Relaxed structures from a DFT study of Cu substituting for Al at the coincidence interface of Al3Sc(111) with Si-terminated 3C-SiC(111)

They can include metastable forms and reference structures, such as a clean host or a free molecule. Learned potentials proposed many of the starting structures, and made any amorphous part.

A slab (Al71C52CuSc24Si52, net moment 1 μB), relaxed in r2SCAN with the first 42 atoms held:
200
Lattice="11.5584 0 0 -5.7792 10.0099 0 0 0 35.03" pbc="T T F"
Si 0.038 0.011 13.966
Si 3.166 0.738 13.956
Si 6.247 1.494 13.966
Si 9.35 2.297 14.007
Si 0.934 3.042 13.97
Si 4.047 3.822 13.999
Si 7.133 4.646 13.97
Si -1.353 5.386 13.966
Si 1.764 6.127 13.999
Si 4.901 6.952 13.999
Si -3.546 7.731 13.956
Si -0.467 8.432 13.956
Si 2.645 9.213 13.97
C 1.39 1.29 14.541
C 4.519 2.018 14.539
C -3.136 5.917 14.541
C -0.034 6.62 14.539
C 6.227 8.263 14.539
C -2.209 8.97 14.476
C 0.899 9.693 14.541
C 9.83 0.523 14.655
C 7.574 2.768 14.655
C -0.912 3.6 14.655
C 2.263 4.312 14.652
C 5.369 5.163 14.652
C 3.079 7.427 14.652
Al 4.756 1.57 16.538
Al -0.542 6.639 16.538
Al 6.497 8.692 16.538
Al 1.865 1.313 16.568
Al 10.68 1.352 16.554
Al 7.867 1.618 16.554
Al -2.055 3.921 16.554
Sc 6.381 3.928 16.563
Sc 0.688 4.052 16.563
Al -3.393 6.317 16.568
Sc 3.642 8.921 16.563
Al 0.681 9.271 16.568
Al 3.391 4.073 16.657
Al 5.011 6.259 16.657
Al 2.309 6.569 16.657
Sc -2.209 8.97 16.673
Si 3.124 0.758 6.498
Si 6.238 1.525 6.497
Si 9.356 2.296 6.505
Si 0.903 3.071 6.503
Si 4.009 3.841 6.5
Si 7.128 4.599 6.502
Si -1.32 5.377 6.502
Si 1.788 6.153 6.501
Si 4.908 6.91 6.5
Si -3.543 7.683 6.499
Si -0.434 8.456 6.501
Si 2.686 9.226 6.498
Si -5.762 9.995 6.501
C 9.798 0.501 7.078
C 1.346 1.277 7.076
C 4.457 2.045 7.072
C 7.576 2.803 7.077
C -0.875 3.586 7.081
C 2.233 4.359 7.08
C 5.351 5.114 7.079
C -3.101 5.888 7.077
C 0.011 6.665 7.079
C 3.132 7.429 7.076
C 6.238 8.199 7.076
C -2.212 8.973 7.071
C 0.904 9.736 7.072
Si 9.798 0.502 8.979
Si 1.347 1.278 8.979
Si 4.459 2.041 8.976
Si 7.572 2.804 8.979
Si -0.878 3.586 8.982
Si 2.235 4.358 8.982
Si 5.348 5.115 8.982
Si -3.103 5.889 8.979
Si 0.012 6.664 8.979
Si 3.133 7.429 8.98
Si 6.239 8.201 8.978
Si -2.21 8.972 8.972
Si 0.907 9.736 8.976
C 4.908 0.243 9.569
C 8.023 1.008 9.582
C -0.432 1.793 9.583
C 2.68 2.564 9.582
C 5.793 3.318 9.583
C 8.898 4.089 9.583
C 0.456 4.87 9.586
C 3.573 5.633 9.59
C 6.675 6.399 9.583
C -1.769 7.172 9.571
C 1.357 7.94 9.582
C 4.465 8.714 9.584
C -3.988 9.489 9.571
Si 4.91 0.235 11.463
Si 8.024 1.012 11.477
Si -0.434 1.792 11.477
Si 2.688 2.557 11.479
Si 5.795 3.31 11.479
Si 8.9 4.087 11.477
Si 0.447 4.87 11.481
Si 3.571 5.634 11.489
Si 6.677 6.408 11.48
Si -1.775 7.173 11.465
Si 1.348 7.937 11.479
Si 4.471 8.721 11.48
Si -3.982 9.493 11.464
C 0.017 0.01 12.07
C 3.135 0.768 12.054
C 6.256 1.513 12.07
C 9.35 2.297 12.102
C 0.894 3.084 12.084
C 4.023 3.842 12.098
C 7.117 4.591 12.084
C -1.341 5.368 12.07
C 1.794 6.138 12.099
C 4.897 6.921 12.099
C -3.556 7.69 12.055
C -0.426 8.444 12.054
C 2.701 9.226 12.084
Al 0.628 2.306 18.892
Sc 3.477 2.3 18.897
Al 6.432 2.308 18.891
Sc 9.351 2.297 18.927
Al 7.924 4.747 18.897
Al -0.739 4.822 18.887
Sc 6.506 7.218 18.896
Sc 0.731 7.384 18.899
Al -3.682 9.76 18.95
Al 2.161 9.848 18.894
Al 5.022 9.772 18.886
Al 2.079 4.807 18.96
Al 5.035 4.755 18.96
Al -2.153 7.301 18.954
Al 3.601 7.341 18.959
Al -0.784 9.853 18.953
Sc 0.665 0.625 21.248
Al 3.56 0.627 21.291
Sc 6.469 0.644 21.262
Al 9.353 0.622 21.285
Al -0.758 3.138 21.282
Al 2.107 3.135 21.282
Al 5.008 3.126 21.289
Al 7.902 3.127 21.291
Sc -2.194 5.623 21.25
Al 0.685 5.647 21.291
Sc 3.571 5.636 21.267
Al 6.469 5.61 21.28
Al -3.64 8.126 21.291
Al 5.03 8.127 21.283
Al -0.75 8.152 21.302
Al 2.142 8.155 21.286
Al -0.771 1.459 23.648
Al 2.124 1.459 23.642
Al 5.01 1.468 23.64
Al -2.206 3.965 23.644
Sc 0.682 3.966 23.65
Al 3.572 3.964 23.641
Al -3.646 6.468 23.645
Al -0.761 6.472 23.647
Al 5.019 6.466 23.64
Al -5.094 8.974 23.641
Sc 3.586 8.965 23.627
Al 7.902 1.433 23.696
Sc 6.466 3.958 23.653
Al 2.127 6.479 23.652
Sc -2.198 8.975 23.662
Al 0.711 9.001 23.703
Al 0.682 2.324 26.033
Sc 3.574 2.297 25.971
Al 6.483 2.282 26.04
Sc 9.36 2.315 25.989
Al -0.742 4.79 26.039
Al 2.105 4.789 26.032
Al 5.046 4.786 26.041
Al 7.873 4.788 26.045
Al -2.212 7.34 26.047
Sc 0.672 7.289 25.988
Sc 6.451 7.311 25.964
Al 3.54 7.395 26.042
Al -3.625 9.79 26.043
Al -0.739 9.797 26.044
Cu 2.13 9.805 26.021
Al 4.928 9.792 26.039
Sc 0.668 0.632 28.311
Sc -2.214 5.64 28.329
Sc 3.565 5.648 28.309
Sc 6.453 0.637 28.36
Al 9.321 0.582 28.408
Al 2.148 8.186 28.409
Al 3.562 0.603 28.479
Al 2.105 3.148 28.495
Al -0.742 3.155 28.484
Al 5.036 3.158 28.476
Al 7.866 3.155 28.476
Al 0.675 5.61 28.486
Al 6.452 5.623 28.493
Al 5.01 8.143 28.493
Al -3.644 8.154 28.49
Al -0.797 8.162 28.477

A slab (Al71C52CuSc24Si52, net moment 1 μB), relaxed in r2SCAN with the first 42 atoms held:
200
Lattice="11.5584 0 0 -5.7792 10.0099 0 0 0 35.03" pbc="T T F"
Si 0.038 0.011 13.966
Si 3.166 0.738 13.956
Si 6.247 1.494 13.966
Si 9.35 2.297 14.007
Si 0.934 3.042 13.97
Si 4.047 3.822 13.999
Si 7.133 4.646 13.97
Si -1.353 5.386 13.966
Si 1.764 6.127 13.999
Si 4.901 6.952 13.999
Si -3.546 7.731 13.956
Si -0.467 8.432 13.956
Si 2.645 9.213 13.97
C 1.39 1.29 14.541
C 4.519 2.018 14.539
C -3.136 5.917 14.541
C -0.034 6.62 14.539
C 6.227 8.263 14.539
C -2.209 8.97 14.476
C 0.899 9.693 14.541
C 9.83 0.523 14.655
C 7.574 2.768 14.655
C -0.912 3.6 14.655
C 2.263 4.312 14.652
C 5.369 5.163 14.652
C 3.079 7.427 14.652
Al 4.756 1.57 16.538
Al -0.542 6.639 16.538
Al 6.497 8.692 16.538
Al 1.865 1.313 16.568
Al 10.68 1.352 16.554
Al 7.867 1.618 16.554
Al -2.055 3.921 16.554
Sc 6.381 3.928 16.563
Sc 0.688 4.052 16.563
Al -3.393 6.317 16.568
Sc 3.642 8.921 16.563
Al 0.681 9.271 16.568
Al 3.391 4.073 16.657
Al 5.011 6.259 16.657
Al 2.309 6.569 16.657
Sc -2.209 8.97 16.673
Si 3.124 0.758 6.498
Si 6.238 1.525 6.497
Si 9.356 2.296 6.505
Si 0.903 3.071 6.503
Si 4.009 3.841 6.5
Si 7.128 4.599 6.501
Si -1.32 5.377 6.502
Si 1.789 6.153 6.501
Si 4.908 6.91 6.5
Si -3.543 7.683 6.498
Si -0.434 8.456 6.5
Si 2.686 9.226 6.497
Si -5.762 9.995 6.501
C 9.798 0.501 7.077
C 1.346 1.277 7.076
C 4.457 2.045 7.072
C 7.576 2.803 7.077
C -0.875 3.586 7.081
C 2.233 4.359 7.08
C 5.352 5.114 7.079
C -3.101 5.888 7.076
C 0.011 6.665 7.078
C 3.132 7.429 7.076
C 6.238 8.199 7.075
C -2.212 8.973 7.071
C 0.904 9.736 7.072
Si 9.799 0.502 8.979
Si 1.347 1.278 8.979
Si 4.459 2.041 8.975
Si 7.573 2.804 8.979
Si -0.878 3.586 8.981
Si 2.235 4.358 8.982
Si 5.348 5.115 8.982
Si -3.103 5.889 8.979
Si 0.012 6.664 8.979
Si 3.133 7.429 8.98
Si 6.239 8.201 8.978
Si -2.21 8.972 8.972
Si 0.907 9.736 8.976
C 4.908 0.243 9.569
C 8.023 1.008 9.582
C -0.432 1.793 9.582
C 2.68 2.564 9.582
C 5.793 3.318 9.583
C 8.898 4.089 9.583
C 0.456 4.87 9.586
C 3.573 5.633 9.59
C 6.675 6.399 9.583
C -1.769 7.172 9.571
C 1.357 7.94 9.582
C 4.465 8.714 9.584
C -3.988 9.489 9.571
Si 4.91 0.235 11.463
Si 8.025 1.012 11.477
Si -0.434 1.792 11.477
Si 2.688 2.557 11.479
Si 5.795 3.31 11.479
Si 8.9 4.087 11.477
Si 0.447 4.87 11.48
Si 3.571 5.634 11.489
Si 6.677 6.408 11.479
Si -1.775 7.174 11.465
Si 1.348 7.937 11.479
Si 4.471 8.721 11.479
Si -3.982 9.493 11.464
C 0.017 0.01 12.07
C 3.135 0.768 12.054
C 6.256 1.513 12.07
C 9.35 2.297 12.102
C 0.894 3.084 12.084
C 4.023 3.842 12.098
C 7.117 4.591 12.084
C -1.341 5.369 12.07
C 1.794 6.138 12.099
C 4.897 6.921 12.099
C -3.556 7.69 12.055
C -0.425 8.444 12.054
C 2.701 9.226 12.084
Al 0.629 2.306 18.893
Sc 3.477 2.3 18.895
Al 6.431 2.309 18.888
Sc 9.352 2.297 18.928
Al 7.927 4.748 18.894
Al -0.737 4.822 18.887
Sc 6.507 7.219 18.894
Sc 0.731 7.383 18.897
Al 2.162 9.847 18.893
Al 5.024 9.771 18.887
Al 2.079 4.807 18.96
Al 5.036 4.755 18.959
Al -2.154 7.3 18.953
Al 3.601 7.34 18.959
Al -3.682 9.76 18.951
Al -0.786 9.852 18.951
Sc 0.666 0.625 21.248
Al 3.559 0.626 21.29
Sc 6.468 0.645 21.254
Al 9.355 0.622 21.284
Al -0.757 3.137 21.285
Al 2.107 3.135 21.278
Al 5.007 3.126 21.286
Al 7.903 3.132 21.284
Sc -2.193 5.622 21.254
Al 0.688 5.648 21.291
Sc 3.574 5.634 21.264
Al 6.471 5.614 21.278
Al -3.64 8.125 21.29
Al 5.029 8.128 21.288
Al -0.755 8.151 21.295
Al 2.143 8.152 21.282
Al 2.125 1.457 23.637
Al 5.019 1.462 23.642
Al 3.569 3.964 23.635
Sc 6.466 3.966 23.649
Al -3.642 6.468 23.643
Al -0.757 6.469 23.65
Al 2.128 6.471 23.646
Al 5.021 6.471 23.635
Al -5.093 8.969 23.636
Al -0.759 1.459 23.654
Al 7.909 1.466 23.651
Al -2.201 3.965 23.652
Sc 0.684 3.965 23.652
Sc -2.202 8.97 23.67
Al 0.685 8.976 23.651
Sc 3.574 8.971 23.652
Al 0.695 2.321 26.045
Sc 3.571 2.3 25.96
Al 6.451 2.312 26.04
Sc 9.349 2.301 26.019
Al -0.733 4.79 26.047
Al 2.099 4.782 26.046
Al 5.028 4.795 26.027
Al 7.89 4.804 26.041
Sc 0.688 7.302 25.986
Al 3.575 7.339 26.046
Sc 6.462 7.306 25.962
Al -3.617 9.787 26.048
Al 2.153 9.788 26.049
Al 5.005 9.786 26.043
Al -2.205 7.323 26.064
Al -0.776 9.798 26.064
Cu 7.707 3.249 28.075
Sc 0.722 0.609 28.339
Sc 3.571 5.637 28.322
Sc 6.488 0.637 28.365
Al 9.403 0.551 28.439
Al -0.664 3.13 28.436
Al 5.063 3.155 28.446
Sc -2.199 5.611 28.364
Al 6.468 5.587 28.448
Al 3.6 0.603 28.493
Al 2.14 3.134 28.506
Al 0.696 5.603 28.509
Al -3.61 8.13 28.491
Al -0.771 8.145 28.495
Al 2.16 8.143 28.508
Al 5.02 8.13 28.506

A slab (Al71C52CuSc24Si52), relaxed in r2SCAN with the first 42 atoms held:
200
Lattice="11.5584 0 0 -5.7792 10.0099 0 0 0 35.03" pbc="T T F"
Si 0.038 0.011 13.966
Si 3.166 0.738 13.956
Si 6.247 1.494 13.966
Si 9.35 2.297 14.007
Si 0.934 3.042 13.97
Si 4.047 3.822 13.999
Si 7.133 4.646 13.97
Si -1.353 5.386 13.966
Si 1.764 6.127 13.999
Si 4.901 6.952 13.999
Si -3.546 7.731 13.956
Si -0.467 8.432 13.956
Si 2.645 9.213 13.97
C 1.39 1.29 14.541
C 4.519 2.018 14.539
C -3.136 5.917 14.541
C -0.034 6.62 14.539
C 6.227 8.263 14.539
C -2.209 8.97 14.476
C 0.899 9.693 14.541
C 9.83 0.523 14.655
C 7.574 2.768 14.655
C -0.912 3.6 14.655
C 2.263 4.312 14.652
C 5.369 5.163 14.652
C 3.079 7.427 14.652
Al 4.756 1.57 16.538
Al -0.542 6.639 16.538
Al 6.497 8.692 16.538
Al 1.865 1.313 16.568
Al 10.68 1.352 16.554
Al 7.867 1.618 16.554
Al -2.055 3.921 16.554
Sc 6.381 3.928 16.563
Sc 0.688 4.052 16.563
Al -3.393 6.317 16.568
Sc 3.642 8.921 16.563
Al 0.681 9.271 16.568
Al 3.391 4.073 16.657
Al 5.011 6.259 16.657
Al 2.309 6.569 16.657
Sc -2.209 8.97 16.673
Cu -3.991 9.485 4.814
Si 3.069 0.708 6.468
Si 6.241 1.522 6.488
Si 9.351 2.298 6.487
Si 0.909 3.057 6.525
Si 4.001 3.833 6.485
Si 7.127 4.604 6.488
Si -1.322 5.381 6.489
Si 1.789 6.152 6.502
Si 4.915 6.921 6.522
Si -3.562 7.762 6.47
Si -0.445 8.464 6.524
Si 2.688 9.226 6.49
Si -5.687 9.976 6.472
C 9.831 0.493 7.024
C 4.44 2.018 7.023
C -3.11 5.922 7.024
C 1.345 1.291 7.144
C 7.573 2.807 7.073
C -0.876 3.584 7.068
C 2.232 4.358 7.079
C 5.348 5.11 7.068
C 0.011 6.666 7.074
C 3.131 7.429 7.075
C 6.226 8.186 7.141
C -2.195 8.969 7.136
C 0.909 9.738 7.071
Si 9.814 0.498 8.955
Si 1.348 1.282 9.012
Si 4.452 2.029 8.953
Si 7.572 2.806 8.971
Si -0.878 3.585 8.974
Si 2.236 4.356 8.982
Si 5.348 5.112 8.974
Si -3.107 5.902 8.954
Si 0.011 6.663 8.977
Si 3.132 7.43 8.98
Si 6.236 8.196 9.009
Si -2.204 8.97 9.004
Si 0.91 9.738 8.975
C 4.912 0.245 9.576
C 8.034 1.009 9.567
C -0.437 1.795 9.587
C 2.686 2.566 9.589
C 5.787 3.312 9.569
C 8.896 4.097 9.566
C 0.455 4.869 9.582
C 3.573 5.633 9.588
C 6.676 6.392 9.587
C -1.769 7.167 9.577
C 1.357 7.94 9.581
C 4.461 8.717 9.589
C -3.988 9.489 9.595
Si 4.913 0.239 11.467
Si 8.029 1.013 11.469
Si -0.439 1.793 11.479
Si 2.693 2.559 11.482
Si 5.792 3.307 11.472
Si 8.899 4.091 11.469
Si 0.446 4.87 11.479
Si 3.572 5.634 11.487
Si 6.678 6.402 11.481
Si -1.776 7.168 11.468
Si 1.347 7.937 11.478
Si 4.467 8.725 11.482
Si -3.982 9.493 11.477
C 0.015 0.012 12.074
C 3.137 0.769 12.059
C 6.26 1.514 12.068
C 9.348 2.3 12.1
C 0.895 3.084 12.083
C 4.025 3.843 12.099
C 7.116 4.588 12.081
C -1.341 5.366 12.071
C 1.793 6.138 12.098
C 4.897 6.922 12.098
C -3.556 7.686 12.059
C -0.426 8.444 12.054
C 2.699 9.228 12.085
Al 0.629 2.305 18.892
Sc 3.478 2.301 18.895
Al 6.432 2.309 18.887
Sc 9.352 2.297 18.928
Al 7.927 4.747 18.892
Al -0.737 4.822 18.886
Sc 6.508 7.217 18.893
Sc 0.732 7.383 18.896
Al 2.163 9.847 18.893
Al 5.024 9.771 18.886
Al -0.786 9.852 18.949
Al 2.079 4.806 18.959
Al 5.037 4.754 18.96
Al -2.153 7.3 18.951
Al 3.602 7.341 18.958
Al -3.681 9.76 18.951
Sc 0.664 0.626 21.251
Al 3.559 0.626 21.286
Sc 6.469 0.645 21.251
Al 9.353 0.624 21.285
Al -0.76 3.137 21.286
Al 2.105 3.136 21.275
Al 5.008 3.127 21.289
Al 7.902 3.132 21.286
Sc -2.193 5.622 21.251
Al 0.686 5.647 21.29
Sc 3.574 5.634 21.263
Al 6.471 5.614 21.28
Al -3.64 8.124 21.286
Al 5.027 8.129 21.284
Al -0.756 8.151 21.292
Al 2.143 8.153 21.281
Al 2.129 1.46 23.628
Al 5.031 1.459 23.648
Al 3.568 3.963 23.631
Al -3.634 6.46 23.649
Al -0.76 6.469 23.643
Al 2.125 6.473 23.645
Al 5.021 6.472 23.632
Al -5.092 8.963 23.627
Al 0.684 8.978 23.644
Al -0.764 1.462 23.658
Al 7.911 1.471 23.657
Al -2.204 3.96 23.657
Sc 0.681 3.965 23.652
Sc 6.464 3.968 23.653
Sc -2.202 8.97 23.662
Sc 3.572 8.975 23.653
Sc 3.573 2.298 25.943
Sc 6.465 7.304 25.946
Al 0.706 2.313 26.035
Al -0.755 4.79 26.049
Al 2.091 4.779 26.047
Al 5.016 4.803 26.026
Sc 0.681 7.306 25.974
Al 3.574 7.347 26.048
Al -3.617 9.788 26.033
Al 5.017 9.78 26.034
Al 6.457 2.329 26.055
Sc 9.355 2.298 26.061
Al 7.877 4.791 26.058
Al -2.203 7.326 26.063
Al -0.778 9.795 26.062
Al 2.142 9.806 26.052
Sc 0.739 0.599 28.333
Sc 3.567 5.639 28.328
Al 9.437 0.443 28.425
Sc 6.501 0.655 28.365
Al -0.555 3.155 28.424
Sc -2.208 5.592 28.364
Al 3.619 0.585 28.477
Al 2.159 3.132 28.492
Al 4.961 3.15 28.458
Al 0.693 5.637 28.507
Al 6.422 5.678 28.461
Al -3.585 8.124 28.478
Al -0.763 8.14 28.513
Al 2.129 8.13 28.507
Al 5.034 8.114 28.492

A slab (Al71C52CuSc24Si52, net moment 12.8 μB), relaxed in r2SCAN with the first 42 atoms held:
200
Lattice="11.5584 0 0 -5.7792 10.0099 0 0 0 35.03" pbc="T T F"
Si 0.038 0.011 13.966
Si 3.166 0.738 13.956
Si 6.247 1.494 13.966
Si 9.35 2.297 14.007
Si 0.934 3.042 13.97
Si 4.047 3.822 13.999
Si 7.133 4.646 13.97
Si -1.353 5.386 13.966
Si 1.764 6.127 13.999
Si 4.901 6.952 13.999
Si -3.546 7.731 13.956
Si -0.467 8.432 13.956
Si 2.645 9.213 13.97
C 1.39 1.29 14.541
C 4.519 2.018 14.539
C -3.136 5.917 14.541
C -0.034 6.62 14.539
C 6.227 8.263 14.539
C -2.209 8.97 14.476
C 0.899 9.693 14.541
C 9.83 0.523 14.655
C 7.574 2.768 14.655
C -0.912 3.6 14.655
C 2.263 4.312 14.652
C 5.369 5.163 14.652
C 3.079 7.427 14.652
Al 4.756 1.57 16.538
Al -0.542 6.639 16.538
Al 6.497 8.692 16.538
Al 1.865 1.313 16.568
Al 10.68 1.352 16.554
Al 7.867 1.618 16.554
Al -2.055 3.921 16.554
Sc 6.381 3.928 16.563
Sc 0.688 4.052 16.563
Al -3.393 6.317 16.568
Sc 3.642 8.921 16.563
Al 0.681 9.271 16.568
Al 3.391 4.073 16.657
Al 5.011 6.259 16.657
Al 2.309 6.569 16.657
Sc -2.209 8.97 16.673
Si 3.125 0.759 6.491
Si 6.237 1.525 6.494
Si 9.35 2.297 6.495
Si 0.902 3.071 6.495
Si 4.013 3.837 6.494
Si 7.124 4.604 6.495
Si -1.321 5.378 6.494
Si 1.794 6.149 6.494
Si 4.905 6.915 6.494
Si -3.543 7.685 6.491
Si -0.428 8.457 6.491
Si 2.685 9.226 6.495
Si -5.763 9.998 6.494
C 9.798 0.501 7.078
C 1.348 1.275 7.076
C 4.458 2.041 7.075
C 7.57 2.808 7.077
C -0.877 3.583 7.077
C 2.236 4.353 7.08
C 5.347 5.118 7.08
C -3.101 5.888 7.076
C 0.015 6.662 7.075
C 3.129 7.429 7.08
C 6.239 8.199 7.075
C -2.208 8.97 7.069
C 0.907 9.739 7.076
Si 9.799 0.501 8.979
Si 1.348 1.276 8.979
Si 4.459 2.039 8.978
Si 7.57 2.806 8.979
Si -0.878 3.584 8.979
Si 2.235 4.355 8.982
Si 5.346 5.117 8.982
Si -3.102 5.888 8.979
Si 0.014 6.662 8.978
Si 3.131 7.429 8.982
Si 6.24 8.2 8.978
Si -2.209 8.97 8.971
Si 0.908 9.738 8.979
C 4.908 0.242 9.569
C 8.024 1.011 9.581
C -0.432 1.792 9.581
C 2.68 2.562 9.582
C 5.791 3.319 9.583
C 8.899 4.088 9.581
C 0.456 4.868 9.583
C 3.571 5.633 9.59
C 6.676 6.398 9.582
C -1.768 7.171 9.569
C 1.356 7.94 9.582
C 4.465 8.714 9.583
C -3.987 9.488 9.569
Si 4.91 0.235 11.464
Si 8.025 1.013 11.477
Si -0.433 1.792 11.477
Si 2.688 2.557 11.479
Si 5.794 3.31 11.48
Si 8.9 4.087 11.477
Si 0.447 4.87 11.48
Si 3.571 5.634 11.489
Si 6.677 6.407 11.479
Si -1.775 7.173 11.464
Si 1.347 7.937 11.479
Si 4.471 8.721 11.48
Si -3.982 9.493 11.464
C 0.017 0.01 12.069
C 3.135 0.767 12.053
C 6.256 1.513 12.069
C 9.35 2.297 12.101
C 0.894 3.083 12.083
C 4.023 3.842 12.098
C 7.117 4.591 12.083
C -1.341 5.368 12.069
C 1.793 6.138 12.098
C 4.897 6.921 12.098
C -3.556 7.689 12.053
C -0.426 8.444 12.053
C 2.701 9.227 12.083
Al 0.628 2.307 18.892
Sc 3.476 2.3 18.896
Al 6.432 2.308 18.891
Sc 9.351 2.298 18.928
Al 7.924 4.747 18.897
Al -0.739 4.822 18.887
Sc 6.506 7.218 18.896
Sc 0.73 7.384 18.899
Al -3.683 9.76 18.95
Al 2.161 9.848 18.894
Al 5.022 9.772 18.886
Al 2.079 4.807 18.96
Al 5.035 4.755 18.96
Al -2.153 7.301 18.954
Al 3.6 7.341 18.959
Al -0.784 9.853 18.953
Sc 0.665 0.625 21.248
Al 3.56 0.627 21.291
Sc 6.468 0.644 21.262
Al 9.353 0.622 21.285
Al -0.758 3.138 21.282
Al 2.107 3.136 21.282
Al 5.008 3.126 21.289
Al 7.902 3.127 21.291
Sc -2.194 5.623 21.25
Al 0.685 5.647 21.29
Sc 3.571 5.636 21.266
Al 6.469 5.61 21.28
Al -3.64 8.126 21.291
Al 5.03 8.127 21.283
Al -0.75 8.153 21.302
Al 2.142 8.155 21.285
Al -0.771 1.46 23.648
Al 2.124 1.46 23.642
Al 5.01 1.468 23.64
Al -2.206 3.965 23.644
Sc 0.681 3.966 23.65
Al 3.572 3.964 23.641
Al -3.646 6.468 23.644
Al -0.761 6.472 23.647
Al 5.019 6.466 23.64
Al -5.094 8.974 23.641
Sc 3.587 8.965 23.627
Al 7.903 1.433 23.696
Sc 6.466 3.958 23.652
Al 2.127 6.479 23.652
Sc -2.198 8.975 23.662
Al 0.711 9.001 23.703
Al 0.682 2.324 26.033
Sc 3.574 2.297 25.971
Al 6.484 2.282 26.039
Sc 9.36 2.315 25.989
Al -0.742 4.79 26.039
Al 2.104 4.788 26.032
Al 5.046 4.786 26.041
Al 7.872 4.788 26.045
Al -2.213 7.34 26.047
Sc 0.672 7.289 25.987
Sc 6.451 7.311 25.963
Al 3.539 7.395 26.042
Al -3.626 9.79 26.043
Al -0.738 9.797 26.044
Cu 2.131 9.805 26.021
Al 4.928 9.792 26.039
Sc 0.669 0.632 28.31
Sc -2.215 5.641 28.328
Sc 3.565 5.648 28.309
Sc 6.454 0.637 28.359
Al 9.322 0.582 28.408
Al 2.148 8.184 28.41
Al 3.563 0.603 28.478
Al 2.105 3.148 28.495
Al -0.743 3.155 28.484
Al 5.036 3.157 28.475
Al 7.865 3.156 28.476
Al 0.675 5.61 28.486
Al 6.451 5.624 28.492
Al 5.01 8.143 28.491
Al -3.645 8.155 28.489
Al -0.798 8.163 28.476
